hydroxylated wurtzite ZnO(0001), with 5.6 bridging OH per nm², etch step *Zn + *OH + HF(g) → *Zn-F + H2O(g) (HF turning OH into H2O), 1.08 nm² cell / HSE06-D3(BJ)//r2SCAN+rVV10 (remark: not checked against measurements; a higher saddle may lie on the way; the polar slab has an unscreened field; the saddle covers only a later part of the step) / activation energy from the initial state 0.26 eV / saddle-point energy relative to the separated reactants -1.16 eV / overall energy barrier, desorption included (largest energy rise from any state to any later state) 1.01 eV
α-cristobalite SiO2(101) with a surface Cl concentration of 4.9 × 10¹⁴ atoms/cm², etch step (*O)3SiCl + HF(g) + H2O(g) → (*O)3SiF + HCl(g) + H2O(g) (HF replacing Cl, with H2O as the proton's relay), computational cell spanning 1.63 nm² in the surface plane / HSE06-D3(BJ)//r2SCAN+rVV10 with a ωB97M-V cluster correction (remark: r2SCAN+rVV10 missed its lab check on barriers; a higher saddle may lie on the way) / E_act (adsorbed reactants → TS) 0.88 eV / saddle-point energy relative to the separated-reactant asymptote 0.17 eV / backward activation energy Ea,b (adsorbed products as reference) 1.19 eV
a-TiO2 with a surface OH coverage of 4.1 per nm², reaction RuCpEt(CO)2 → Ru(C5H5)Et(CO)* + CO (RuCpEt(CO)2 = dicarbonyl(cyclopentadienyl)(ethyl)ruthenium), cell footprint 1.46 nm² / rev-vdW-DF2//r2SCAN+rVV10 (remark: r2SCAN+rVV10 missed its lab check on barriers; one patch of a glass that a learned potential made) / surface reaction barrier starting from the adsorbed state 2.06 eV / ΔE‡ relative to the separated reactants 1.24 eV
bare InN(10-10), reaction Ga (adatom) + In (top layer) → Ga (top layer) + In (adatom) (an adatom's exchange into the top layer), cell cross-section 1.61 nm² parallel to the surface / rev-vdW-DF2//r2SCAN+rVV10 (remark: not checked against measurements) / E_act 1.19 eV / reverse barrier 2.10 eV
B- and P-doped silica glass with B:P:Si = 3:2:14 (simulated as Si28B6P4O75), reaction P=O + NH3 → P(NH2)-OH of one molecule with one P=O bond, selected typical bond: 1.45 Å, bonds from target P to O: 1.45, 1.56, 1.56 and 1.58 Å, coordination of the double-bond O: 1 P / PBE0-D3(BJ) on r2SCAN+rVV10 geometries (remark: barely checked against measurements; the glass is a bond-switching model; other bonds change too; probably about 0.2 eV too low, to judge by coupled cluster on molecules; includes the molecule's move from another atom, where it may react more easily) / activation energy Ea from the lowest-energy pre-reaction state at the bond 1.49 eV
pristine Pt(111), reaction EtOH → C2H5O* + H* (by C-H scission; EtOH = ethanol), cell footprint 1.07 nm² / rev-vdW-DF2//r2SCAN+rVV10 (remark: r2SCAN+rVV10 missed its lab check on barriers; its electronic state is in doubt) / surface reaction barrier starting from the adsorbed state 0.58 eV / ΔE‡ relative to the separated reactants -0.06 eV
H-passivated Si(001)-(2×1) with one P atom immediately below the reaction site, reaction GeH4(g) + H* → GeH3* + H2(g) (exchange with a surface group; the molecule's Ge atom gives one of its own H atoms to the leaving group, and takes the surface's) at a surface Si atom, cell cross-section 2.36 nm² parallel to the surface / HSE06-D3(BJ)//r2SCAN+rVV10 (remark: not checked against measurements; its electronic state is in doubt; the saddle covers only part of the step) / barrier height referenced to the adsorbed state 2.17 eV / ΔETS with reactants at infinite separation as reference 1.86 eV / overall activation energy, largest rise from any state to a later one, with desorption included 2.17 eV
Si(100)-(2×1):H with one H per dimer atom, reaction Si-H* + Mo(NMe2)4 → Si-Mo(NMe2)3* + HNMe2 (Mo(NMe2)4 = tetrakis(dimethylamido)molybdenum), cell footprint 1.18 nm² / optB88-vdW//r2SCAN+rVV10 (remark: r2SCAN+rVV10 missed its lab check on barriers; a higher saddle may lie on the way; an electron probably moves on adsorption) / surface reaction barrier starting from the adsorbed state 0.78 eV
H-covered Si(001)-2×1, with its top two layers of Ge, reaction H* + H* → H2(g) (recombinative desorption) with one atom from each of two neighbouring top atoms that aren't dimerised (GeH-H and GeH-H), cell cross-section 2.36 nm² parallel to the surface / rev-vdW-DF2//r2SCAN+rVV10 (remark: r2SCAN+rVV10 missed its lab check on barriers; a lower path may exist) / E_act 1.81 eV / energy barrier of the reverse surface reaction, from adsorbed products 1.98 eV
pristine Mo(110), reaction EtSH → SEt* + H* (by S-H scission; EtSH = ethanethiol), cell footprint 1.12 nm² / RPBE//r2SCAN+rVV10 (remark: r2SCAN+rVV10 missed its lab check on barriers) / surface reaction barrier starting from the adsorbed state 0.20 eV / ΔE‡ relative to the separated reactants -0.68 eV
a-Si3N4 with 4.3 NH2/nm² and 4.3 NH/nm², reaction PhCOOH → C7H5O2* + H* (by O-H scission, opening one of the surface's Si-N bonds; PhCOOH = benzoic acid), cell footprint 1.16 nm² / r2SCAN+rVV10 (remark: this method missed its lab check on barriers; its edge-sharing tetrahedra may be unusually reactive; one patch of a glass that a learned potential made; the saddle covers only part of the step; the slab has a lower form) / surface reaction barrier starting from the adsorbed state 0.46 eV / ΔE‡ relative to the separated reactants -0.72 eV
GaN(0001), with three Cl for every four top Ga atoms, etch step *GaCl2 + *N + HF(g) + H2O(g) → *GaCl2-F + *N-H + H2O(g) (HF splitting its H-F bond over GaCl2 and N, with H2O as the proton's relay), simulation cell with a 1.05 nm² cross-section parallel to the surface / HSE06-D3(BJ)//r2SCAN+rVV10 (remark: not checked against measurements; a higher saddle may lie on the way; other bonds change too; the polar slab has an unscreened field; the saddle covers only a later part of the step) / E(TS) − E(adsorbed state) 2.39 eV / saddle-point energy relative to the separated reactants 0.88 eV
otherwise H-covered Ge(001)-2×1, strained by −1.5% in its plane, reaction Cl* + H* → HCl(g) (recombinative desorption) at the two atoms of one dimer (Ge-Cl and Ge-H), 2.48 nm² cell / HSE06-D3(BJ)//r2SCAN+rVV10 (remark: r2SCAN+rVV10 missed its lab check on barriers) / E_act 1.77 eV / energy barrier of the reverse surface reaction, from adsorbed products 0.03 eV / overall activation energy, largest rise from any state to a later one, with desorption included 2.08 eV
Ir(111) with 3.9×10¹⁴ cm⁻² Br adsorbed on the terrace, etch step *IrBr2 + *Br → IrBr3(g) (the Ir is an adatom, and takes Br from the terrace), simulation cell with a 1.02 nm² cross-section parallel to the surface / RPBE//r2SCAN+rVV10 (remark: not checked against measurements; a higher saddle may lie on the way; the saddle may be that of another motion) / E_act 0.12 eV / transition-state energy relative to the adsorbed products 0.09 eV
AlN(0001) with a mixed termination of 75% Al–OH and 25% Al–H2O, etch step *Al + *OH + HF(g) → *Al-F + H2O(g) (HF turning OH into H2O), simulation cell with a 1.00 nm² cross-section parallel to the surface / ωB97M-V//r2SCAN+rVV10 (remark: not checked against measurements; other bonds change too; the polar slab has an unscreened field; the surface is metastable, as it has a lower form) / E(TS) − E(adsorbed state) 0.59 eV
pristine W(110), reaction Si(nPr)(OMe)3 → C6H15O3Si* + H* (by C-H scission; Si(nPr)(OMe)3 = trimethoxy(propyl)silane), cell footprint 1.13 nm² / rev-vdW-DF2//r2SCAN+rVV10 (remark: r2SCAN+rVV10 missed its lab check on barriers; the adsorbed molecule has a nearly broken bond) / surface reaction barrier starting from the adsorbed state 0.49 eV